formula; case; functional; remark; binding energy versus interstitial H 5.8 Å into amorphous InGaZnO₄, positive if bound, n-type limit with EF at the a-InGaZnO₄ CBM [eV]
Ga vacancy with extra H near the interface of a-HfO₂ deposited on a-InGaZnO₄; at a depth of 1.0 Å in amorphous InGaZnO₄ from interface 1; HSE06; "one site in one model; includes a wider rearrangement of the stack; the defect moves or rebonds away from this site; not checked against measurements"; 0.97